First-principles data

When the complex formed by H at an interstitial site and Si-site Ge (H_{i}–Ge_{Si}) in low quartz (SiO2) (charge 0, spin 1/2, about C1 symmetry, nucleus: O with 1 Si at 1.62 Å and 1 Ge at 1.76 Å, 1.76 Å from the atom with the most spin) is calculated with DD-PBE0 on HSE06 geometries (remark: this charge is never the stable one), the isotropic ¹⁷O hyperfine constant A_iso is -55.5 MHz, the ¹⁷O dipolar hyperfine coupling T (A∥ = a_iso + 2T) is -20.9 MHz, the ¹⁷O C_Q is -5.62 MHz and the N↑ − N↓ in the atom's Voronoi cell is 0.115 electrons.
We ran r2SCAN on HSE06 geometries on N on O's site next to N on O's site in monoclinic HfO2 (P21/c) (charge +1, spin 1/2, on the O site with 3 Hf at a mean 2.08 Å and the O site with 3 Hf at a mean 2.08 Å, about C1 symmetry, nucleus: O with 3 Hf at 2.05 to 2.11 Å, 2.72 Å from the atom with the most spin) (remark: in a test radical the isotropic part was over 25% off the all-electron value) and found that its isotropic ¹⁷O hyperfine constant A_iso is -7.88 MHz and its ¹⁷O dipolar hyperfine coupling T (A∥ = a_iso + 2T) is -3.74 MHz.
We ran DD-PBE0 on HSE06 geometries on an Al vacancy (V_{Al}) in alpha-Al2O3 (R-3c) (charge -2, spin 1/2, about C1 symmetry, nucleus: O with 4 Al at 1.84 to 1.98 Å, 2.62 Å from the atom with the most spin) and found that its isotropic ¹⁷O hyperfine constant A_iso is -1.94 MHz, its ¹⁷O dipolar hyperfine coupling T (A∥ = a_iso + 2T) is -3.48 MHz, its ¹⁷O C_Q is 2.21 MHz and its N↑ − N↓ in the atom's Voronoi cell is 0.016 electrons.